{"compound": "Ni2Cu3", "space_group": "Immm", "system": "+1% biaxial strain in the (100) plane", "method": "DFT-PBEsol", "magnetic moment [μB per atom]": 0.04}
{"compound": "hexagonal Ti5Ta intermetallic", "space_group": "No. 189", "method": "DFT-HSE06", "DOS within ~0.2 eV of E_F [states/eV per atom]": 0.954}